Simulation summary

With DD-PBE0 on HSE06 geometries, we obtain for the Be–Ge complex (Be(Al)–Ge(Al)) in aluminum nitride (AlN) (charge +1, spin 1/2, about C1 symmetry, nucleus: N with 4 Al at 1.89 to 1.90 Å, 2.89 Å from the atom with the most spin) a ¹⁴N Fermi contact hyperfine constant of 3.44 MHz, a ¹⁴N anisotropic hyperfine constant b (A∥ = a + 2b) of 2.59 MHz, a ¹⁴N nuclear quadrupole coupling constant of 0.22 MHz and a net spin within the atom's Voronoi cell of 0.045 electrons.
Calculations on the Cd–Ga complex (Cd(Ga)–Gaᵢ) in gallium(III) nitride (GaN) (charge +1, spin 1/2, about Cs symmetry, nucleus: N with 3 Ga at 1.90 to 1.92 Å and 1 Cd at 2.21 Å, 2.73 Å from the atom with the most spin, mean of 2 alike) with DD-PBE0 on HSE06 geometries (remark: this charge is never the stable one) yield a ¹⁴N Fermi contact hyperfine constant of 39.6 MHz, a ¹⁴N anisotropic hyperfine constant b (A∥ = a + 2b) of 5.06 MHz, a ¹⁴N nuclear quadrupole coupling constant of -0.77 MHz and a net spin within the atom's Voronoi cell of 0.104 electrons.